Simulation summary

## gaseous SF2, name: sulfur difluoride
binary-encounter-Bethe (BEB) theory on G0W0 levels//ωB97X-D3(BJ) results
remark: not checked against measurements
⟨σ_ion v⟩ for Maxwellian electrons at kT_e = 2 eV: 8.9e-17 m³/s
⟨σ_ion v⟩ for Maxwellian electrons at kT_e = 3 eV: 7.3e-16 m³/s
⟨σ_ion v⟩ for Maxwellian electrons at kT_e = 5 eV: 5.1e-15 m³/s
⟨σ_ion v⟩ for Maxwellian electrons at kT_e = 10 eV: 3e-14 m³/s

## gaseous GeH3(OMe), name: methoxygermane
binary-encounter-Bethe (BEB) theory on G0W0 levels//ωB97X-D3(BJ) results
remark: not checked against measurements
⟨σ_ion v⟩ for Maxwellian electrons at kT_e = 2 eV: 1.6e-16 m³/s
⟨σ_ion v⟩ for Maxwellian electrons at kT_e = 3 eV: 1.5e-15 m³/s
⟨σ_ion v⟩ for Maxwellian electrons at kT_e = 5 eV: 1.1e-14 m³/s
⟨σ_ion v⟩ for Maxwellian electrons at kT_e = 10 eV: 6.3e-14 m³/s

## gaseous HfCp(OMe), name: (cyclopentadienyl)(methoxo)hafnium
binary-encounter-Bethe (BEB) theory on G0W0 levels//ωB97X-D3(BJ) results
remark: not checked against measurements; spin-contaminated
⟨σ_ion v⟩ for Maxwellian electrons at kT_e = 2 eV: 3e-15 m³/s
⟨σ_ion v⟩ for Maxwellian electrons at kT_e = 3 eV: 1.3e-14 m³/s
⟨σ_ion v⟩ for Maxwellian electrons at kT_e = 5 eV: 5.3e-14 m³/s
⟨σ_ion v⟩ for Maxwellian electrons at kT_e = 10 eV: 2e-13 m³/s

## gaseous Ga(SH), name: (sulfanyl)gallium
binary-encounter-Bethe (BEB) theory on G0W0 levels//ωB97X-D3(BJ) results
remark: not checked against measurements
⟨σ_ion v⟩ for Maxwellian electrons at kT_e = 2 eV: 5.4e-16 m³/s
⟨σ_ion v⟩ for Maxwellian electrons at kT_e = 3 eV: 3.5e-15 m³/s
⟨σ_ion v⟩ for Maxwellian electrons at kT_e = 5 eV: 1.8e-14 m³/s
⟨σ_ion v⟩ for Maxwellian electrons at kT_e = 10 eV: 7.3e-14 m³/s

## gaseous TaMe, name: methyltantalum
binary-encounter-Bethe (BEB) theory on G0W0 levels//ωB97X-D3(BJ) results
remark: not checked against measurements
⟨σ_ion v⟩ for Maxwellian electrons at kT_e = 2 eV: 2.2e-15 m³/s
⟨σ_ion v⟩ for Maxwellian electrons at kT_e = 3 eV: 9.5e-15 m³/s
⟨σ_ion v⟩ for Maxwellian electrons at kT_e = 5 eV: 3.6e-14 m³/s
⟨σ_ion v⟩ for Maxwellian electrons at kT_e = 10 eV: 1.2e-13 m³/s

## gaseous Si(O)H(OH), name: hydrido(hydroxo)oxosilicon
binary-encounter-Bethe (BEB) theory on G0W0 levels//ωB97X-D3(BJ) results
remark: not checked against measurements
⟨σ_ion v⟩ for Maxwellian electrons at kT_e = 2 eV: 9.2e-17 m³/s
⟨σ_ion v⟩ for Maxwellian electrons at kT_e = 3 eV: 9.3e-16 m³/s
⟨σ_ion v⟩ for Maxwellian electrons at kT_e = 5 eV: 7.1e-15 m³/s
⟨σ_ion v⟩ for Maxwellian electrons at kT_e = 10 eV: 4.1e-14 m³/s

## gaseous ZnCl2, name: zinc dichloride
binary-encounter-Bethe (BEB) theory on G0W0 levels//ωB97X-D3(BJ) results
remark: not checked against measurements
⟨σ_ion v⟩ for Maxwellian electrons at kT_e = 2 eV: 1.5e-16 m³/s
⟨σ_ion v⟩ for Maxwellian electrons at kT_e = 3 eV: 1.5e-15 m³/s
⟨σ_ion v⟩ for Maxwellian electrons at kT_e = 5 eV: 1.1e-14 m³/s
⟨σ_ion v⟩ for Maxwellian electrons at kT_e = 10 eV: 6.3e-14 m³/s

## gaseous RhCp(NMe3), name: (cyclopentadienyl)(trimethylamine)rhodium
binary-encounter-Bethe (BEB) theory on G0W0 levels//ωB97X-D3(BJ) results
remark: not checked against measurements
⟨σ_ion v⟩ for Maxwellian electrons at kT_e = 2 eV: 3.6e-15 m³/s
⟨σ_ion v⟩ for Maxwellian electrons at kT_e = 3 eV: 1.7e-14 m³/s
⟨σ_ion v⟩ for Maxwellian electrons at kT_e = 5 eV: 7.1e-14 m³/s
⟨σ_ion v⟩ for Maxwellian electrons at kT_e = 10 eV: 2.8e-13 m³/s

## gaseous MoCl4(NH2), name: amidotetrachloromolybdenum
binary-encounter-Bethe (BEB) theory on G0W0 levels//ωB97X-D3(BJ) results
remark: not checked against measurements
⟨σ_ion v⟩ for Maxwellian electrons at kT_e = 2 eV: 4.8e-16 m³/s
⟨σ_ion v⟩ for Maxwellian electrons at kT_e = 3 eV: 4.3e-15 m³/s
⟨σ_ion v⟩ for Maxwellian electrons at kT_e = 5 eV: 3e-14 m³/s
⟨σ_ion v⟩ for Maxwellian electrons at kT_e = 10 eV: 1.6e-13 m³/s

## gaseous Cu(nacnac)(N2), name: (N,N'-dimethyl-2,4-pentanediiminato)(dinitrogen)copper
binary-encounter-Bethe (BEB) theory on G0W0 levels//ωB97X-D3(BJ) results
remark: not checked against measurements
⟨σ_ion v⟩ for Maxwellian electrons at kT_e = 2 eV: 1.6e-15 m³/s
⟨σ_ion v⟩ for Maxwellian electrons at kT_e = 3 eV: 8.8e-15 m³/s
⟨σ_ion v⟩ for Maxwellian electrons at kT_e = 5 eV: 4.5e-14 m³/s
⟨σ_ion v⟩ for Maxwellian electrons at kT_e = 10 eV: 2.1e-13 m³/s

## gaseous Mo(NMe2)2, name: bis(dimethylamido)molybdenum
binary-encounter-Bethe (BEB) theory on G0W0 levels//ωB97X-D3(BJ) results
remark: not checked against measurements
⟨σ_ion v⟩ for Maxwellian electrons at kT_e = 2 eV: 1.8e-15 m³/s
⟨σ_ion v⟩ for Maxwellian electrons at kT_e = 3 eV: 9.9e-15 m³/s
⟨σ_ion v⟩ for Maxwellian electrons at kT_e = 5 eV: 4.7e-14 m³/s
⟨σ_ion v⟩ for Maxwellian electrons at kT_e = 10 eV: 2e-13 m³/s

## gaseous Si(iPr)F3, name: trifluoro(isopropyl)silane
binary-encounter-Bethe (BEB) theory on G0W0 levels//ωB97X-D3(BJ) results
remark: not checked against measurements
⟨σ_ion v⟩ for Maxwellian electrons at kT_e = 2 eV: 9.5e-17 m³/s
⟨σ_ion v⟩ for Maxwellian electrons at kT_e = 3 eV: 1.2e-15 m³/s
⟨σ_ion v⟩ for Maxwellian electrons at kT_e = 5 eV: 1.1e-14 m³/s
⟨σ_ion v⟩ for Maxwellian electrons at kT_e = 10 eV: 7.3e-14 m³/s

## gaseous CrOCl4, name: tetrachlorooxochromium
binary-encounter-Bethe (BEB) theory on G0W0 levels//ωB97X-D3(BJ) results
remark: not checked against measurements; spin-contaminated
⟨σ_ion v⟩ for Maxwellian electrons at kT_e = 2 eV: 2.9e-16 m³/s
⟨σ_ion v⟩ for Maxwellian electrons at kT_e = 3 eV: 2.9e-15 m³/s
⟨σ_ion v⟩ for Maxwellian electrons at kT_e = 5 eV: 2.2e-14 m³/s
⟨σ_ion v⟩ for Maxwellian electrons at kT_e = 10 eV: 1.2e-13 m³/s

## gaseous SeCl(OEt), name: chloro(ethoxo)selenium
binary-encounter-Bethe (BEB) theory on G0W0 levels//ωB97X-D3(BJ) results
remark: not checked against measurements
⟨σ_ion v⟩ for Maxwellian electrons at kT_e = 2 eV: 4.3e-16 m³/s
⟨σ_ion v⟩ for Maxwellian electrons at kT_e = 3 eV: 3.3e-15 m³/s
⟨σ_ion v⟩ for Maxwellian electrons at kT_e = 5 eV: 2.1e-14 m³/s
⟨σ_ion v⟩ for Maxwellian electrons at kT_e = 10 eV: 1.1e-13 m³/s

## gaseous Hf(OMe)3(SMe), name: (methanethiolato)trimethoxohafnium
binary-encounter-Bethe (BEB) theory on G0W0 levels//ωB97X-D3(BJ) results
remark: not checked against measurements
⟨σ_ion v⟩ for Maxwellian electrons at kT_e = 2 eV: 9e-16 m³/s
⟨σ_ion v⟩ for Maxwellian electrons at kT_e = 3 eV: 6.5e-15 m³/s
⟨σ_ion v⟩ for Maxwellian electrons at kT_e = 5 eV: 3.9e-14 m³/s
⟨σ_ion v⟩ for Maxwellian electrons at kT_e = 10 eV: 1.9e-13 m³/s

## gaseous IrH2, name: iridium dihydride
binary-encounter-Bethe (BEB) theory on G0W0 levels//ωB97X-D3(BJ) results
remark: not checked against measurements
⟨σ_ion v⟩ for Maxwellian electrons at kT_e = 2 eV: 6.1e-16 m³/s
⟨σ_ion v⟩ for Maxwellian electrons at kT_e = 3 eV: 3.8e-15 m³/s
⟨σ_ion v⟩ for Maxwellian electrons at kT_e = 5 eV: 1.9e-14 m³/s
⟨σ_ion v⟩ for Maxwellian electrons at kT_e = 10 eV: 8e-14 m³/s

## gaseous SnH2Br, name: bromodihydridotin
binary-encounter-Bethe (BEB) theory on G0W0 levels//ωB97X-D3(BJ) results
remark: not checked against measurements
⟨σ_ion v⟩ for Maxwellian electrons at kT_e = 2 eV: 4.7e-16 m³/s
⟨σ_ion v⟩ for Maxwellian electrons at kT_e = 3 eV: 3.4e-15 m³/s
⟨σ_ion v⟩ for Maxwellian electrons at kT_e = 5 eV: 1.9e-14 m³/s
⟨σ_ion v⟩ for Maxwellian electrons at kT_e = 10 eV: 8.6e-14 m³/s

## gaseous SnCl3(OSiH3), name: trichloro(siloxo)tin
binary-encounter-Bethe (BEB) theory on G0W0 levels//ωB97X-D3(BJ) results
remark: not checked against measurements
⟨σ_ion v⟩ for Maxwellian electrons at kT_e = 2 eV: 2.5e-16 m³/s
⟨σ_ion v⟩ for Maxwellian electrons at kT_e = 3 eV: 2.8e-15 m³/s
⟨σ_ion v⟩ for Maxwellian electrons at kT_e = 5 eV: 2.2e-14 m³/s
⟨σ_ion v⟩ for Maxwellian electrons at kT_e = 10 eV: 1.3e-13 m³/s

## gaseous Mg(OH)(acac), name: (acetylacetonato)(hydroxo)magnesium
binary-encounter-Bethe (BEB) theory on G0W0 levels//ωB97X-D3(BJ) results
remark: not checked against measurements
⟨σ_ion v⟩ for Maxwellian electrons at kT_e = 2 eV: 4.7e-16 m³/s
⟨σ_ion v⟩ for Maxwellian electrons at kT_e = 3 eV: 3.7e-15 m³/s
⟨σ_ion v⟩ for Maxwellian electrons at kT_e = 5 eV: 2.4e-14 m³/s
⟨σ_ion v⟩ for Maxwellian electrons at kT_e = 10 eV: 1.3e-13 m³/s

## gaseous MgH(NMe2), name: (dimethylamido)hydridomagnesium
binary-encounter-Bethe (BEB) theory on G0W0 levels//ωB97X-D3(BJ) results
remark: not checked against measurements
⟨σ_ion v⟩ for Maxwellian electrons at kT_e = 2 eV: 6.8e-16 m³/s
⟨σ_ion v⟩ for Maxwellian electrons at kT_e = 3 eV: 4.2e-15 m³/s
⟨σ_ion v⟩ for Maxwellian electrons at kT_e = 5 eV: 2.2e-14 m³/s
⟨σ_ion v⟩ for Maxwellian electrons at kT_e = 10 eV: 9.9e-14 m³/s

## gaseous Sn(OMe)4, name: tetramethoxotin
binary-encounter-Bethe (BEB) theory on Hartree-Fock orbitals with an ωB97M-V threshold results
remark: not checked against measurements
⟨σ_ion v⟩ for Maxwellian electrons at kT_e = 2 eV: 3.7e-16 m³/s

## gaseous MoF(OH), name: fluoro(hydroxo)molybdenum
binary-encounter-Bethe (BEB) theory on G0W0 levels//ωB97X-D3(BJ) results
remark: not checked against measurements
⟨σ_ion v⟩ for Maxwellian electrons at kT_e = 2 eV: 4e-16 m³/s
⟨σ_ion v⟩ for Maxwellian electrons at kT_e = 3 eV: 2.6e-15 m³/s
⟨σ_ion v⟩ for Maxwellian electrons at kT_e = 5 eV: 1.4e-14 m³/s
⟨σ_ion v⟩ for Maxwellian electrons at kT_e = 10 eV: 6.5e-14 m³/s

## gaseous AsF2Cl, name: chlorodifluoroarsine
binary-encounter-Bethe (BEB) theory on G0W0 levels//ωB97X-D3(BJ) results
remark: not checked against measurements
⟨σ_ion v⟩ for Maxwellian electrons at kT_e = 2 eV: 8.2e-17 m³/s
⟨σ_ion v⟩ for Maxwellian electrons at kT_e = 3 eV: 9.4e-16 m³/s
⟨σ_ion v⟩ for Maxwellian electrons at kT_e = 5 eV: 7.8e-15 m³/s
⟨σ_ion v⟩ for Maxwellian electrons at kT_e = 10 eV: 4.9e-14 m³/s

## gaseous MoOCl2, name: dichlorooxomolybdenum
binary-encounter-Bethe (BEB) theory on G0W0 levels//ωB97X-D3(BJ) results
remark: not checked against measurements
⟨σ_ion v⟩ for Maxwellian electrons at kT_e = 2 eV: 2.5e-16 m³/s
⟨σ_ion v⟩ for Maxwellian electrons at kT_e = 3 eV: 2.3e-15 m³/s
⟨σ_ion v⟩ for Maxwellian electrons at kT_e = 5 eV: 1.6e-14 m³/s
⟨σ_ion v⟩ for Maxwellian electrons at kT_e = 10 eV: 8.8e-14 m³/s

## gaseous Ni(OH), name: hydroxonickel
binary-encounter-Bethe (BEB) theory on G0W0 levels//ωB97X-D3(BJ) results
remark: not checked against measurements
⟨σ_ion v⟩ for Maxwellian electrons at kT_e = 2 eV: 2.9e-16 m³/s
⟨σ_ion v⟩ for Maxwellian electrons at kT_e = 3 eV: 1.9e-15 m³/s
⟨σ_ion v⟩ for Maxwellian electrons at kT_e = 5 eV: 1e-14 m³/s
⟨σ_ion v⟩ for Maxwellian electrons at kT_e = 10 eV: 4.7e-14 m³/s

## gaseous InF(NH2)2, name: diamidofluoroindium
binary-encounter-Bethe (BEB) theory on G0W0 levels//ωB97X-D3(BJ) results
remark: not checked against measurements
⟨σ_ion v⟩ for Maxwellian electrons at kT_e = 2 eV: 2.2e-16 m³/s
⟨σ_ion v⟩ for Maxwellian electrons at kT_e = 3 eV: 1.9e-15 m³/s
⟨σ_ion v⟩ for Maxwellian electrons at kT_e = 5 eV: 1.2e-14 m³/s
⟨σ_ion v⟩ for Maxwellian electrons at kT_e = 10 eV: 6.7e-14 m³/s

## gaseous AsMe2(NEt2), name: (diethylamino)dimethylarsine
binary-encounter-Bethe (BEB) theory on G0W0 levels//ωB97X-D3(BJ) results
remark: not checked against measurements
⟨σ_ion v⟩ for Maxwellian electrons at kT_e = 2 eV: 8.8e-16 m³/s
⟨σ_ion v⟩ for Maxwellian electrons at kT_e = 3 eV: 6.2e-15 m³/s
⟨σ_ion v⟩ for Maxwellian electrons at kT_e = 5 eV: 3.7e-14 m³/s
⟨σ_ion v⟩ for Maxwellian electrons at kT_e = 10 eV: 1.8e-13 m³/s

## gaseous ZnCl(dmae), name: chloro(2-dimethylaminoethoxo)zinc
binary-encounter-Bethe (BEB) theory on G0W0 levels//ωB97X-D3(BJ) results
remark: not checked against measurements
⟨σ_ion v⟩ for Maxwellian electrons at kT_e = 2 eV: 4.4e-16 m³/s
⟨σ_ion v⟩ for Maxwellian electrons at kT_e = 3 eV: 3.7e-15 m³/s
⟨σ_ion v⟩ for Maxwellian electrons at kT_e = 5 eV: 2.4e-14 m³/s
⟨σ_ion v⟩ for Maxwellian electrons at kT_e = 10 eV: 1.3e-13 m³/s

## gaseous ZnMe(NCO), name: (isocyanato)(methyl)zinc
binary-encounter-Bethe (BEB) theory on G0W0 levels//ωB97X-D3(BJ) results
remark: not checked against measurements
⟨σ_ion v⟩ for Maxwellian electrons at kT_e = 2 eV: 1.7e-16 m³/s
⟨σ_ion v⟩ for Maxwellian electrons at kT_e = 3 eV: 1.6e-15 m³/s
⟨σ_ion v⟩ for Maxwellian electrons at kT_e = 5 eV: 1.1e-14 m³/s
⟨σ_ion v⟩ for Maxwellian electrons at kT_e = 10 eV: 6.4e-14 m³/s

## gaseous TiF2(NH2), name: amidodifluorotitanium
binary-encounter-Bethe (BEB) theory on G0W0 levels//ωB97X-D3(BJ) results
remark: not checked against measurements
⟨σ_ion v⟩ for Maxwellian electrons at kT_e = 2 eV: 1.7e-16 m³/s
⟨σ_ion v⟩ for Maxwellian electrons at kT_e = 3 eV: 1.3e-15 m³/s
⟨σ_ion v⟩ for Maxwellian electrons at kT_e = 5 eV: 9e-15 m³/s
⟨σ_ion v⟩ for Maxwellian electrons at kT_e = 10 eV: 5e-14 m³/s

## gaseous ScO(OH), name: hydroxooxoscandium
binary-encounter-Bethe (BEB) theory on Hartree-Fock orbitals with an ωB97M-V threshold results
remark: not checked against measurements
⟨σ_ion v⟩ for Maxwellian electrons at kT_e = 2 eV: 2.4e-16 m³/s
⟨σ_ion v⟩ for Maxwellian electrons at kT_e = 3 eV: 1.9e-15 m³/s

## gaseous WHF5, name: pentafluorohydridotungsten
binary-encounter-Bethe (BEB) theory on G0W0 levels//ωB97X-D3(BJ) results
remark: not checked against measurements
⟨σ_ion v⟩ for Maxwellian electrons at kT_e = 2 eV: 2.9e-17 m³/s
⟨σ_ion v⟩ for Maxwellian electrons at kT_e = 3 eV: 4.7e-16 m³/s
⟨σ_ion v⟩ for Maxwellian electrons at kT_e = 5 eV: 5.4e-15 m³/s
⟨σ_ion v⟩ for Maxwellian electrons at kT_e = 10 eV: 4.3e-14 m³/s